DFT results

| Formula | Symmetry | Method | Lowest optical phonon at the zone centre (negative if imaginary) [cm⁻¹] |
|---|---|---|---|
| trigonal ZrSiCSn | P3m1 | PET-MAD-S 1.6 (machine-learned potential) | 47.96 |
| CuPt-ordered InGaSb2 | R3m | LDA | 36.14 |